Computed values

compound & system & method & remark & initial-state Zn 1s core-level binding energy shift relative to the Zn average in the defect-free film [eV] & initial-state Zn 1s core-level shift (CLS) from the same atom's binding energy in the pristine structure [eV] \\
\hline
amorphous-phase InGaZnO4 & Zn atom (bonded to 5 O; 2.84 Å from the defect) at interstitial H (charge -1; as H on metal; nearest metals Zn at 1.6 Å, In at 2.1 Å, Zn at 2.8 Å, In at 3.0 Å and Ga at 3.3 Å) & r²SCAN & not checked against measurements; a learned potential made the glass; usually not the lowest form at this charge; without the cell's charged background, about 0.2 eV higher per unit of positive charge; with the core hole its sign may differ & -0.02 & 0.29 \\